At the r2SCAN meta-GGA level, the (10-14) surface of ScThN2 (R-3m) shows a surface energy of 1.01 J/m2.
At the r2SCAN meta-GGA level, the CsBaBiTeO6 (111) surface (No. 216) (remark: perhaps lowered by a distortion) shows a surface energy of 0.60 J/m2.
At the r²SCAN+rVV10 level, the (130) surface of Nb3I6F (Cmce) shows a surface energy of 0.18 J/m2.
According to r2SCAN meta-GGA, the NaNbO2 (0001) surface (No. 194) has a surface energy of 1.16 J/m2.
According to r2SCAN meta-GGA, the CrB-type ZrAl (001) surface (No. 63) has a surface energy of 1.82 J/m2.
At the r2SCAN meta-GGA level, the YVRu2 (001) surface (No. 123) shows a surface energy of 1.44 J/m2.
At the r²SCAN+rVV10 level, the YBi22MoAs8Te24 (310) surface (No. 8) (remark: perhaps lowered by a distortion) shows a surface energy of 0.37 J/m2.
According to r2SCAN meta-GGA, the Heusler Co2TaGa (110) surface has a surface energy of 2.59 J/m2.
According to r2SCAN meta-GGA, the (010) surface of Mg2AsN3 (Cmc21) has a surface energy of 1.51 J/m2.
According to r²SCAN+rVV10, the BeHgSi2As4 (121) surface (No. 82) has a surface energy of 0.85 J/m2.
At the r2SCAN meta-GGA level, the (210) surface of AgSbO3 (Fd-3m) (remark: may be polar) shows a surface energy of 1.30 J/m2.
At the r²SCAN+rVV10 level, the TlNdP2S7 (100) surface (No. 14) shows a surface energy of 0.23 J/m2.